First-principles data

compound & space group & system & functional & remark & result \\
\hline
Cu₁₂K₃RbSe₈ & R3̄m, rhombohedral & - & r2SCAN meta-GGA & - & bulk elastic modulus 19 GPa \\
MoO₃Y & Pnma, orthorhombic & - & r2SCAN+U+rVV10 & - & cell volume per atom 12 A^3/atom \\
InS₄Zn₂ & R3̄m, rhombohedral & - & r2SCAN+rVV10 & - & D_calc 4.34 g/cm3; energy relative to competing phases 175 meV per atom; cohesive energy per atom 3.28 eV atom⁻¹; N(E_F) 0.48 per eV per atom \\
AsO₆TeTl & P3̄1c, trigonal & - & r2SCAN meta-GGA & - & D_calc 5.99 g/cm3; energy relative to competing phases -13 meV per atom; cohesive energy per atom 3.84 eV atom⁻¹ \\
Fe₁₂Ga₆W₇ & R3̄m, rhombohedral & - & r2SCAN meta-GGA & - & net magnetic moment μ 1.1 Bohr magnetons per atom \\
Cd₃GeTe₄ & I4̄2m, tetragonal & (111) slab & r2SCAN+rVV10 & may be polar & specific surface energy 0.3 J/m^2 \\
Hf3InPbB2N & R3m & - & r2SCAN meta-GGA & - & shear modulus G 84 GPa; Young's modulus 203 GPa \\
Li3Y7Ge2S8 & P-1 & (001) surface & r2SCAN meta-GGA & - & specific surface energy 0.6 J/m^2 \\
In₃Pd & Cmcm, orthorhombic & - & r2SCAN meta-GGA & - & cell volume per atom 22 A^3/atom \\
Mo₈PSi₁₅ & P4mm, tetragonal & phosphorus dissolved at low concentration & r2SCAN meta-GGA & - & solution energy E_sol of the solute -0.22 eV; E_sol(dopant) at the solubility limit 0.46 eV; dopant relaxation volume -0.6 Å3 \\
AlAuZn & F4̄3m, cubic & (331) slab & r2SCAN meta-GGA & - & specific surface energy 1.1 J/m^2 \\
Al₄Ni₉Si₁₂ & F4̄3m, cubic & - & r2SCAN meta-GGA & - & bulk elastic modulus 170 GPa \\